Simulation summary

Al2 Cu1 La3 O9 in P$\bar{3}$c1, neutral O vacancy (V$_{\mathrm{O}}$) by r²SCAN -> net magnetic moment of the vacancy supercell relative to the pristine supercell 2.23 μB
Fe4As2O9 in P321 by r2SCAN+U -> maximum local moment m$_{max}$ 3.93 μB, μ_0M_s 0.00 T, energy of the lowest non-ferromagnetic order relative to the ferromagnetic state -133 meV per magnetic atom
Ge2 Li8 Se7 Te1 in P2$_{1}$/m by r2SCAN+rVV10 -> net magnetization 0.0 μ_B/atom
B3 O6 Y1 in Pbcn by r²SCAN -> ΔH$_{f}$ -3.0 eV per atom
N5 Sc1 Y4 in C2/m by r2SCAN+rVV10 -> bulk modulus 177 GPa
Li1 O4 Pd2 in I4$_{1}$/amd by r²SCAN -> atomic volume 11 Å³/atom
Mo1 Pt3 in C2/m, elements: metals by r²SCAN -> lowest E$_{f}$ (antisite pair) 0.83 eV
Mg2S2Cl3 in P-1 by HSE -> calculated E$_{g}$^dir 3.31 eV
(210) Mo1 Rb2 S4 surface in Pnma by r2SCAN+rVV10 -> E$_{surf}$ 0.3 J m⁻²
KReN2 in Cmce by r2SCAN+rVV10 -> modulus of rigidity 12 GPa, Young's modulus 34 GPa
Ag5 Hf12 Os6 Re3 in Cmmm by r²SCAN -> ΔH$_{f}$ -0.4 eV per atom
Sr2CdGe3(PO4)6 in C2/c by r2SCANh -> net magnetization 0.0 μ_B/atom
delta′-Ti2N in I41/amd, dilute Cu solute by r²SCAN -> dissolution energy of copper 2.74 eV, dissolution energy of copper at saturation 2.86 eV, volume change per Cu solute atom -1.4 Å³, excess of the dissolution enthalpy at saturation over its element-referenced value 0.12 eV
Ag3 S4 Sb1 in C2 by r²SCAN -> ε$_{∞}$ (r2SCAN) 8.29
NiAu7 in Fm-3m by revTPSS -> ΔH$_{f}$ 0.1 eV per atom
Al2 Ge1 Ni3 Se4 in P6$_{3}$/mmc by r2SCAN+rVV10 -> calculated density 5.29 g/cm³, energy above the lowest-energy combination of other phases 189 meV per atom, cohesive energy E$_{c}$ 4.18 eV per atom, total density of states (TDOS) at E$_{F}$ 0.14 per eV per atom
(11$\bar{2}$4) Be1 Gd1 Ge1 surface in P6$_{3}$/mmc by r²SCAN -> E$_{surf}$ 1.5 J m⁻²
Ba11 Bi1 Cu6 O36 W6 in P1 by r2SCAN+U -> atomic volume 14 Å³/atom
TiSn2O6 in Pbcn by r²SCAN -> ΔH$_{f}$ -2.3 eV per atom
Ba5 Fe1 Mo4 O20 in I4$_{1}$/a, element: O by r2SCAN+U -> surface oxygen vacancy formation energy 0.48 eV
Ga1 Ir5 Ta4 in P2/m by r²SCAN -> total density of states (TDOS) at E$_{F}$ 0.60 per eV per atom
($\bar{1}$11) B1 Ge6 In8 O28 P1 surface in P1 by r²SCAN -> E$_{surf}$ 1.1 J m⁻²
YGeNbO6 in P21/c by r²SCAN -> ΔH$_{f}$ -2.9 eV per atom
Al2 Cd3 F12 in Ia$\bar{3}$d by r2SCAN+rVV10 -> bulk modulus 79 GPa
Al1 Fe6 Ge1 in Pmmn by r²SCAN -> calculated density 7.45 g/cm³, energy above the lowest-energy combination of other phases 36 meV per atom, cohesive energy E$_{c}$ 4.53 eV per atom, total density of states (TDOS) at E$_{F}$ 0.59 per eV per atom
CaMg3O4 in P63/mmc by r²SCAN -> bulk modulus 149 GPa
(120) Cd7 Hg8 O16 Pd1 surface in P$\bar{1}$ by r²SCAN -> IP 4.7 eV
(001) Ag1 Cs1 Te1 surface in Pmma by r2SCAN+rVV10 -> IP 3.6 eV
Bi4 In1 Se7 in P$\bar{3}$m1 by rev-vdW-DF2 -> atomic volume 28 Å³/atom
Ag2 Ce1 O3 in C2/m by r²SCAN -> modulus of rigidity 11 GPa, Young's modulus 31 GPa
O3 Sn1 Zr1 in P2$_{1}$/c, N-on-O substitution (N$_{\mathrm{O}}$) by r2SCAN+rVV10, against HSE06's band edges -> acceptor level above the VBM 0.69 eV, deepest defect level measured from the nearest band edge 0.69 eV
(213) Ag1 Cu2 P1 Se4 surface in I$\bar{4}$ by r2SCAN+rVV10 (remark: may be polar) -> E$_{surf}$ 0.5 J m⁻²